Calculated properties

1. C12H9BrClN3O3 (Cc): r2SCAN+rVV10 ⟨V_Bader⟩(C) 9.3 Å3, ⟨V_Bader⟩(H) 5.9 Å3, ⟨V_Bader⟩(O) 16.4 Å3, ⟨V_Bader⟩(N) 10.9 Å3, ⟨V_Bader⟩(Br) 32.3 Å3, ⟨V_Bader⟩(Cl) 30.1 Å3
2. trigonal CrCaTeO6 (P-31c, #163): r2SCAN bulk modulus 113 GPa
3. tetragonal Pd2TiCa (P4/mmm, #123): r2SCAN ε2 at 3 eV excluding the intraband (Drude) term 7.3, ε2 at 5 eV excluding the intraband (Drude) term 7.3
4. CsYbGeS3 (Cmcm): r2SCAN+rVV10 ΔEf -1.4 eV/atom
5. Ba2PdPt4Sn3 (P-4m2): r2SCAN hyperbolic bandwidth 0.00 eV, average interband dielectric loss factor ε″ over the 800–2500 nm band 30
6. orthorhombic Sn2AuMg4 (Cmmm, #65): r2SCAN mean Bader effective charge QB of Mg 1.50 e, mean Bader effective charge QB of Au -2.78 e, mean Bader effective charge QB of Sn -1.62 e
7. triclinic C12H14N2O6P2Zn (P-1, #2): r2SCAN+rVV10 nearest-neighbour H–O distance 1.00 Å, nearest-neighbour H–C distance 1.08 Å, nearest-neighbour N–C distance 1.33 Å, nearest-neighbour P–O distance 1.50 Å, nearest-neighbour Zn–O distance 1.97 Å
8. orthorhombic Pd4SbTe (Cmc2_1, #36): r2SCAN ρλ along the worst axis 57.2 ×10⁻¹⁶ Ω m²
9. TiTa14Nb (Cmmm): r2SCAN lightness (L*) 69, a* value 13, CIELAB b* -3, C*ab 14
10. orthorhombic RhTh2B10 (Pbam, #55): r2SCAN N(EF) including spin-orbit coupling 0.17 per eV per atom
11. Zr5Ti (Amm2): r2SCAN ΔEf 0.0 eV/atom
12. orthorhombic Mg2NaIO6 (Pnnm, #58): r2SCAN mean Bader effective charge QB of Na 0.89 e, mean Bader effective charge QB of Mg 1.77 e, mean Bader effective charge QB of I 3.69 e, mean Bader effective charge QB of O -1.35 e